Computed values

ordered RhAsSe₀.₂₅S₀.₇₅ in #8
functional: PBEsol
Hill shear modulus: 82.77 GPa
aggregate Young's modulus Y (VRH): 210.8 GPa
maximum zone-centre phonon frequency ω_max of the modelled cell: 366.1 1/cm
energy of mixing ΔE_mix (reference states: RhAsS and RhAsSe, both in space group Pmn21): 7.837 meV per atom
Poisson's ratio ν_H in the Hill approximation: 0.273
polycrystalline longitudinal sound velocity: 6.028 km s⁻¹